Calculated properties

harmonic transition-state theory on rev-vdW-DF2 predicts that the reaction C2H6* → C2H5* + H* on Si-terminated HfSi(210) (axes b < c < a) (remark: this method missed its lab check on barriers) has a log10(k_f/s⁻¹) at 200 °C of 2.5, a log10(k_f/s⁻¹) at 300 °C of 4.2, a log10(k_f/s⁻¹) at 400 °C of 5.4, a log10 of the reverse rate constant in s⁻¹ at 300 °C, per site at unit coverages of 9.5 and a log10 of the reactive sticking coefficient at 300 °C of -7.3. HSE06 on r2SCAN geometries predicts that a Zn atom (bonded to 4 O; 2.88 Å from the defect) at an O vacancy (charge 0; the missing O was bonded to 2 In and 2 Ga; nearest metals In at 1.9 Å, Ga at 2.1 Å, Ga at 2.2 Å, In at 2.4 Å and Zn at 2.9 Å) in amorphous In-Ga-Zn oxide (In:Ga:Zn = 2:1:2) (remark: such values missed their lab check; a learned potential made the glass; it may ionize in a larger cell) has a ⁶⁷Zn quadrupolar coupling constant C_Q of 29.3 MHz. LAK on r2SCAN geometries gives an O atom (bonded to 4 Zn; 3.94 Å from the defect) at an O vacancy (charge +2; the missing O was bonded to 4 Zn; nearest metals Zn at 1.7 Å, Zn at 2.4 Å, Zn at 2.7 Å, Zn at 2.9 Å and In at 3.1 Å) in amorphous InZnO_x (In/Zn = 1/5) (remark: such values missed their lab check; a learned potential made the glass; includes a lasting rearrangement of the glass) a nuclear quadrupole coupling constant C_Q of ¹⁷O of -3.51 MHz. DFT-HSE06 predicts that a nitrogen-vacancy complex in Ge (at the measured lattice, charge -2, spin 1/2, about Cs symmetry, nucleus: Ge with 4 Ge at 2.46 to 2.50 Å, 4.44 Å from the atom with the most spin, mean of 2 alike) (remark: probably depends on the cell's size; sensitive to the k-mesh; the isotropic part lacks core polarization) has a ⁷³Ge hyperfine principal value A_1 (ordered by increasing magnitude) of -6.86 MHz, a ⁷³Ge principal hyperfine coupling constant of intermediate magnitude of -6.91 MHz and a germanium-73 hyperfine interaction along the principal axis of strongest coupling of -9.47 MHz. r2SCAN+rVV10 gives a gain peak (mostly the antisymmetric C-H stretch of CH2 bonded to two C) in the infrared difference spectrum (after less before, reacting groups only, field normal to the surface, 20 cm-1 line width) of the step Ru(EtCp)2 → C14H17Ru* + H* (Ru(EtCp)2 dissociates at a C-H bond of an ethyl's CH3) on bare Ir(111) (1.0 nm² cell) (remark: such values missed their lab check in r2SCAN+rVV10; the product may have lower forms) an ω_harm of 3003 1/cm. DFT-HSE06 gives Al on Si's site next to interstitial F in 4H-SiC in P63mc (on the hexagonal site of Si, net spin 0 μB at charge 0 and 1 μB at charge -1, in a metastable form at charge 0) (remark: one charge is never the lowest (negative U); one vibration describes it poorly; such values missed their lab check) a HR factor, q = 0, starting at the q = -1 geometry of 55, an effective phonon energy ħΩ in charge state 0, along the 0/-1 configuration coordinate of 34 meV and an effective phonon energy ħΩ in charge state -1, along the 0/-1 configuration coordinate of 42 meV. DFT-r2SCAN predicts that interstitial C next to a vacancy of Al in Cu3Al in Pmmn (with the a axis shorter than b) (remark: only metastable, as the same atoms are lower as a pair; another form has nearly the same energy) has a ΔV_rel, 192-site supercell of 1.0 Å³, a nearest defect atom–Cu distance of 1.89 Å, an offset of the C atom from the centre of the vacant lattice site of 1.53 Å and a Bader charge on the C point-defect atom of -0.92 e. r2SCAN on PBEsol geometries gives boron atoms inserted at random interstitial positions in CuAl₂ in I4/mcm, #140 (N_defects/N_sites = 2.9/100) (remark: the interstitials may not be on their most stable site) an approximate Cu share of the projected DOS at the Fermi level of 54 %, an approximate Al share of the projected DOS at the Fermi level of 44 % and an approximate B share of the projected DOS at the Fermi level of 3 %. DFT-PBEsol predicts that the band of the antisymmetric W-Cl stretch of Cl bonded to Mo and W (one mode per cell) at the reacting site before the step WCl4* → WCl3* + Cl* (earlier: WCl5 dissociates at its bond to Cl) on bare (110)-oriented Mo (A_cell = 1.1 nm²) (remark: such values missed their lab check in r2SCAN+rVV10) has an ω_harm of 311 1/cm. DFT-r2SCAN predicts that Ga on Si's site near the interface of SiO2 on Si(001) (model 3) (1.6 Å from interface 2 in a-SiO₂, coordinated by 4 O) (remark: one site in one model; shallow levels aren't counted) has a stable charge state throughout the Si band gap of -1 e. r2SCAN with semicore states predicts that an In atom (bonded to 5 O at 2.09 to 2.16 Å) in amorphous In₂O₃ (defect-free, melt-quenched sample 7) (remark: such values missed their lab check, which had only other elements; a learned potential made the glass) has a ¹¹⁵In quadrupolar coupling constant C_Q of 329 MHz. DFT-r2SCAN gives Rh in Fm-3m, #225 (uniaxial strain ⊥ (110), zero transverse strain) (remark: run without spin, though a magnetic state lies lower at the highest stress; past the first instability in r2SCAN) a true stress at 48% tensile strain of 36.0 GPa, a true stress at 51% tensile strain of 35.9 GPa, a true stress at 54% tensile strain of 35.7 GPa and a true stress at 57% tensile strain of 35.3 GPa. DFT-r2SCAN predicts that an O atom (bonded to 4 In; 2.79 Å from the defect) at an O vacancy (charge 0; the missing O was bonded to 3 In; nearest metals In at 1.5 Å, In at 1.9 Å, In at 2.7 Å, In at 2.8 Å and Zn at 2.9 Å) in amorphous InZnO_x (In/Zn = 5/1) (remark: such values missed their lab check; a learned potential made the glass) has a nuclear quadrupole coupling constant C_Q of ¹⁷O of 2.52 MHz and a quadrupolar asymmetry parameter η_Q of 0.89. DD-PBE0 on r2SCAN geometries gives an extra Rh atom in organosilicate glass (SiCOH) whose bridges are one-quarter CH₂ (charge state 0, averaged over cells) (remark: not checked against measurements; the glass is a bond-switching model) a barrier for 10 Å migration out of its deepest site of 1.05 eV. ωB97M-V/C-PCM//B3LYP-D4 predicts that H₃O⁺-assisted hydrolysis of Si(OH)₃–OSiH₃ (a cluster mimicking SiO₂) at the Si–O bond in water (1 M etchant, 4 more waters treated explicitly, associative channel) (remark: this method missed its lab check; probably too high, as the hydronium must stay beside the bond) has an effective activation Gibbs energy at 25 °C (maximum rise above the lowest preceding minimum, reactants included) of 83.3 kJ mol⁻¹ and a log₁₀(k_TST/s⁻¹) per bond (25 °C, [etchant] = 1 M) of -1.8. DFT-r2SCAN gives Se-substituted zinc blende ZnO (4.17% of anion sites) (supercell of Zn₄₈O₄₆Se₂, σ_ij = 0 for all components) (remark: not checked against measurements) a cell parameter a of 4.595 Å. ωB97X-D3(BJ) gives the transition state of the gas-phase silylation Co(acac)2 + Si2H6 → Co(SiH3)(acac) + SiH3OC(CH3)(CHC(CH3)(O)) (quartet path; acac: acetylacetonate) a length of the developing silicon–oxygen bond of 1.83 Å and a forming-bond Si-O Mayer BO of 0.61. r2SCAN+rVV10 gives polar orthorhombic (Pca21) Hf0.25Zr0.75O2 with Y on 6.25% of the cation sites and compensating vacancies on 1.56% of the O sites (stress-free, one quasi-random Zr23Hf7Y2O63 cell) an effective coordination number (ECN) of O of 3.4 and a mean bond length of oxygen atoms of 2.144 Å. HISS gives N on O's site near the interface of amorphous Al2O3 on amorphous In3GaZn2O8 (0.1 Å into the amorphous In3GaZn2O8 from interface 1) (remark: one site in one model; a metastable level in HSE06; the glass itself may hold the carrier; includes a wider rearrangement of the stack; its depth differs with its charge; the same calculation in HSE06 missed its lab check) an ε(+2/+1) − E_VBM, a-In₃GaZn₂O₈ of 3.13 eV. HSE06-D3(BJ)//r2SCAN+rVV10 with a CCSD(T) cluster correction predicts that the reaction N-H* + AlHMe2 → N-AlMe2* + H2 (first ligand exchange) on β-Si₃N₄(0001) (NH₂: 6.0/nm², NH: 6.0/nm²) (lateral cell size 1.50 nm²) (remark: r2SCAN+rVV10 missed its lab check on barriers) has an activation energy E_a measured from the adsorbed state of 1.36 eV, a transition state energy E_TS referenced to the non-interacting reactants of -0.32 eV and a reverse activation barrier E_a,r with respect to the adsorbed products of 0.94 eV. RPBE on r2SCAN geometries predicts that antimony diffusion by exchange with a vacancy in HfN in Fm-3m, #225 (occupying the Hf lattice site, associated with a missing Hf atom) (remark: not checked against measurements) has a solute–vacancy binding energy (positive = attractive) of 0.30 eV. PBEsol on HSE06 geometries predicts that calcium incorporated on the zirconium sublattice in m-ZrO₂ (charge -1, spin 1/2, about C1 symmetry, nucleus: Zr with 7 O at 2.05 to 2.24 Å, 2.22 Å from the atom with the most spin) (remark: this charge is never the stable one; the isotropic part is numerically unsure by about 3 MHz; the isotropic part lacks core polarization) has an isotropic hyperfine parameter a for zirconium-91 of 7.23 MHz. r2SCAN ΔSCF gives titanium incorporated on the gallium sublattice paired with nitrogen incorporated on the oxygen sublattice in beta-Ga₂O₃ in C2/m, #12 (charge 0, on the O site with 3 Ga at 1.84 to 1.94 Å and the Ga site with 6 O at 1.94 to 2.07 Å, atom: N with 1 Ti at 1.80 Å and 2 Ga at 1.85 Å, part of the defect) (remark: such values missed their lab check) a N 1s XPS chemical shift vs. N on the O site (q = -1) of 0.50 eV, an initial-state term of ΔE_B(N 1s) (reference: N on the O site, defect charge -1) of 0.58 eV and a N 1s XPS shift due to final-state effects (referenced to nitrogen substituting for oxygen in the -1 charge state) of -0.08 eV. DFT-PBEsol gives a 2-atom Fe cluster on monolayer MoSe2 (unreacted with the surface) (remark: the same calculation in r2SCAN+rVV10 missed its lab check; rests on an intact structure that is metastable against reacting with the surface; the flat form isn't level) an energy change on going from the flat-lying to the heaped or upright form of 0.16 eV. PBEsol + harmonic transition-state theory on rescaled r2SCAN geometries and vibrations gives an excess argon atom in a-Ti₃₅Al₁₅N₅₀ (mean across supercells, quantum tunneling not included) (remark: not checked against measurements; a site's energy may be too low, if the glass itself settled; a cell of the glass isn't fully settled; the settled glass's own saddles weren't calculated, which makes the barrier unsure; a most stable site has a host atom moved to another place, and a lower one may have been missed; an unconverged hop may be higher; the glass itself settled at a site, which makes this unsure; mostly host atoms move at a saddle, so the prefactor is poor; for H in metallic glasses such barriers are mostly above the measured ones; a learned potential made the glass; may be off by several orders of magnitude) a decimal logarithm of diffusivity D in m²·s⁻¹ at T = 25 °C of -89.4, a decimal logarithm of diffusivity D in m²·s⁻¹ at T = 100 °C of -72.9 and a decimal logarithm of diffusivity D in m²·s⁻¹ at T = 400 °C of -43.5. one-shot HSE06 on r2SCAN+rVV10 orbitals and geometries gives a free-standing (100) film of 6 cation layers cut from body-centred tetragonal (P42/mnm) AlN (indexing cell 5.3 × 5.3 × 3.1 Å, surface cell 2×1, HF coverage per face: 2 per 33 Å²) (remark: not checked against measurements; sensitive to the arrangement of H; the k-mesh can miss a band edge) an electron affinity from the bulk CBM, averaged over both surfaces of 3.90 eV. HSE06-D3(BJ)//r2SCAN+rVV10 predicts that the reaction O-AlMeCl* + OH → O-AlCl(OH)* + Me (ligand's substitution by a radical; following O-H* + AlMe2Cl → O-AlMeCl* + CH4; the grafted Al is bonded to one O and one OH of the surface) on α-cristobalite SiO2(101) with 4.9 single silanols per nm² (1.63 nm² cell) (remark: not checked against measurements; a barrierless path may exist; the saddle may be that of another motion; the surface has already gained unpaired spins) has an E_a from the adsorbed state of 0.23 eV. r2SCAN+rVV10 gives O-deficient orthorhombic Pca2_1 Hf₀.₅Zr₀.₅O₂ with uncompensated vacancies on 3.12% of the O sites (biaxially strained (-2%) (001) film, single Hf₁₆Zr₁₆O₆₂ SQS, coherent polarization reversal, O-crossing path through Pbcm (cation planes traversed)) a V‡ per cation site of 31.97 Å³ and a calculated band gap (at the transition state) of 2.1 eV. DFT-r2SCAN gives the hydrogen interstitial paired with an oxygen monovacancy in cubic Sc₂O₃ (charge 0, C1 symmetry, local vibrational mode: the highest of 2) (remark: the H fills the vacancy) a deuterium isotopic shift Δν in the harmonic approximation (D substituted for the defect H) of -372.0 1/cm and a H/D wavenumber ratio in the harmonic approximation on deuteration of the defect of 1.404. harmonic transition-state theory on r2SCAN+rVV10//rev-vdW-DF2 gives Si₂Cl₆* → 2 SiCl₃* on Si-terminated NiSi₂(111) with 5.2 CH₂CHCH₂/nm² preadsorbed (lateral cell area: 1.15 nm²) (remark: the same calculation in rev-vdW-DF2 missed its lab check on clean surfaces' barriers; the surface itself rearranges; the layer has a lower arrangement that the search missed; the barrier may be too high, as the path starts above the reactants' lowest state; the layer rearranges into a higher form than its reference, and a lower one may exist; the search may have missed a lower arrangement of the layer; the barrier may be too low, as DFT didn't follow the whole path; may be too fast, as any rise to the separated fragments isn't counted) a log10(k_f/s⁻¹) at 200 °C of -58.6, a log10(k_f/s⁻¹) at 300 °C of -46.3 and a log10(k_f/s⁻¹) at 400 °C of -37.6. RPBE on rescaled r2SCAN geometries predicts that a free-standing 2.94 nm thick (11-20) film of TaN in P-6m2 (20 atomic layers) (remark: not checked against measurements) has an excess energy with respect to bulk at 0 K of 0.132 eV atom⁻¹ and an excess energy per unit nominal surface area at 0 K of 2.83 J/m2. r2SCAN on r2SCAN+rVV10 geometries gives the reaction Si-H + NH3 → Si-NH2 + H2 of one molecule with one Si-H bond in silicon-rich amorphous SiN:H network in which H makes up 13% of the atoms (Si₅₂N₅₆H₁₆ cell) (at one 1.48 Å bond picked as typical, with the attacked Si bonded to H at 1.48, N at 1.75, N at 1.77 and Si at 2.41 Å, and the leaving H to 1 Si) (remark: barely checked against measurements; the glass is a bond-switching model; probably about 0.2 eV too low, to judge by coupled cluster on molecules) a transition state energy E_TS (referenced to the free gas and pristine glass) of 1.79 eV.